First-principles data

crystal; symmetry; system; theory; result
hafnium disulfide (HfS2); P-3m1; lattice parameters set to PtS2 values; optB88-vdW; "Voigt–Reuss–Hill shear modulus 56.53 GPa; E_VRH 144.1 GPa; stiffness matrix element C11 188.7 GPa; stiffness matrix element C12 52.32 GPa; stiffness matrix element C13 73.92 GPa; stiffness matrix element C33 178.7 GPa"
Ta2Se (tantalum selenide); C2/m; -; DFT (PBEsol); mean distance between the Ta site and its first-shell neighbors 2.865 Å